unsupported 2-cation-layer ZrO$_{2}$ (110) slab cleaved from the tetragonal P42/nmc phase, clean slab with symmetry constraints, indexed to a 3.6 × 3.6 × 5.2 Å bulk cell | one-shot HSE06 on r2SCAN+rVV10 orbitals and geometries (remark: not checked against measurements) | parent bulk phase energy with the monoclinic (P21/c) bulk set to zero 96.6 meV per cation
unsupported (010) nanosheet comprising 4 cationic layers of antipolar Pbca-HfO$_{2}$, indices defined for lattice constants 10.0, 5.2, 5.0 Å, nothing adsorbed | r2SCAN on r2SCAN+rVV10 geometries (remark: not checked against measurements) | parent bulk phase energy with the monoclinic (P21/c) bulk set to zero 44.1 meV per cation
unsupported 8-cation-layer Hf$_{0.5}$Zr$_{0.5}$O$_{2}$ (112) slab cleaved from the tetragonal P42/nmc phase, indexed with a = 3.6 Å, b = 3.6 Å, c = 5.2 Å, alternating Hf/Zr layers, coverage of 1 HF per 37 Å² surface cell on each side | one-shot HSE06 on r2SCAN+rVV10 orbitals and geometries (remark: not checked against measurements) | parent bulk phase energy with the monoclinic (P21/c) bulk set to zero 125.9 meV per cation